Computed values

We ran r2SCAN+U+rVV10 on Fe3MnO5 (Cmcm, orthorhombic) and found that its magnetic moment is 0.11 μB per atom.
We ran DFT (r2SCAN) on Sc2IrO6 (P-31m) and found that its formation energy is -2.32 eV per atom.